formula & space group & case & functional & remark & substitution energy [eV] \\
\hline
Sr$_{2}$Pt$_{3}$AgSb$_{4}$ & #21 & K-for-Sr substitution ($\mathrm{K_{Sr}}$), on 1 of 6 sublattice sites & PET-OMat-S (machine-learned potential) & - & 1.5 \\
Hf$_{2}$Ti$_{2}$CN$_{3}$ & #123 & B-for-C substitution ($\mathrm{B_{C}}$), on 1 of 4 sublattice sites & PBEsol & - & 0.6 \\
Ga$_{3}$Al$_{4}$N$_{7}$ & #12 & Hg-for-Al substitution ($\mathrm{Hg_{Al}}$) (site 2 of 2), on 1 of 16 sublattice sites & r2SCAN & doubtful & 8.7 \\
Zr$_{2}$TiGeO$_{8}$ & #65 & S-for-O substitution ($\mathrm{S_{O}}$) (next to 1 Ge and 2 Zr), on 1 of 32 sublattice sites & MACE-MPA-0 (machine-learned potential) & - & 3.9 \\
rocksalt InN & #225 & Bi-for-In substitution ($\mathrm{Bi_{In}}$), on 1 of 16 sublattice sites & PET-OMat-S (machine-learned potential) & - & 1.3 \\
CaSc$_{4}$Se$_{5}$ & #12 & Y-for-Sc substitution ($\mathrm{Y_{Sc}}$) (site 1 of 2), on 1 of 12 sublattice sites & r2SCAN & - & -0.3 \\
CoCl$_{3}$ & #12 & Ir-for-Co substitution ($\mathrm{Ir_{Co}}$), on 1 of 8 sublattice sites & HSE06 & doubtful: it includes the strain energy of another functional's geometry & 0.6 \\
Cu2Sb-type MnAlGe & - & vanadium-for-Mn substitution, on 1 of 8 sublattice sites & HSE06 & doubtful: it includes the strain energy of another functional's geometry & -1.0 \\
Zr$_{3}$O & #182 & F-for-O substitution ($\mathrm{F_{O}}$), on 1 of 6 sublattice sites & r2SCAN & - & 1.9 \\
ScZr$_{5}$Zn$_{4}$ & #123 & Ga-for-Zn substitution ($\mathrm{Ga_{Zn}}$) (site 1 of 2), on 1 of 16 sublattice sites & GAM & doubtful: it includes the strain energy of another functional's geometry & -0.9 \\
AgAlS$_{2}$ & #156 & Pt-for-Al substitution ($\mathrm{Pt_{Al}}$), on 1 of 9 sublattice sites & r2SCAN+rVV10 & - & 2.9 \\
Ge3Si2 & Imm2 & P substituting for Si (site 2 of 4), 1 in 20 & r2SCAN+rVV10 & doubtful: it includes the strain energy of another functional's geometry & 0.6 \\
Y$_{4}$GeBi$_{2}$Te & #10 & I-for-Te substitution ($\mathrm{I_{Te}}$), on 1 of 4 sublattice sites & SG4 & doubtful: it includes the strain energy of another functional's geometry & 0.7 \\
Sc2CoAl4Ge2 & I4/mmm & Cu substituting for Ge, 1 in 8 & PET-OMat-S (machine-learned potential) & - & 0.8 \\
BaIrO$_{3}$ & #15 & K-for-Ba substitution ($\mathrm{K_{Ba}}$) (10-fold site), on 1 of 6 sublattice sites & HSE06 & doubtful: it includes the strain energy of another functional's geometry & 3.5 \\
Sr$_{4}$SbP$_{2}$ & #122 & In-for-Sb substitution ($\mathrm{In_{Sb}}$), on 1 of 4 sublattice sites & MS1 & doubtful: it includes the strain energy of another functional's geometry & 0.7 \\